| Formula | Symmetry | System | Theory | Remark | Result |
|---|---|---|---|---|---|
| MoW3S8 | P-6m2 | +2.4% uniaxial strain along [0001] | PBE+D3(BJ) | - | lowest zone-centre optic mode frequency (negative when imaginary) 17.25 cm⁻¹; mean high-frequency relative permittivity 11.45 |
| TaWNb2O8 | Pmmm | - | PET-OMat-S (machine-learned potential) | doubtful: it relaxed to a cell whose proportions differ from the given one's by over 8% | lowest zone-centre optic mode frequency (negative when imaginary) 28.43 cm⁻¹ |
| cubic perovskite MgKH3 | - | +1.5% biaxial strain in the (001) plane | SevenNet-l3i5 (machine-learned potential) | - | lowest zone-centre optic mode frequency (negative when imaginary) 160.6 cm⁻¹ |
| Sr2PdO3 | Immm | -1.5% biaxial strain in the (100) plane | r²SCAN | - | lowest zone-centre optic mode frequency (negative when imaginary) -122.8 cm⁻¹ |